formula; space group; method; result
BiPa2S6; C2/m; r²SCAN+rVV10; calculated band gap 0.0 eV
C₁₆TeS₂; #1; r²SCAN+rVV10; bulk modulus 100 GPa